{"compound": "Cd2GeSe4", "space_group": "I-42m", "method": "GGA-PBEsol", "remark": "doubtful", "direction-averaged optical dielectric constant": 7.324, "mean long-wavelength refractive index": 2.706}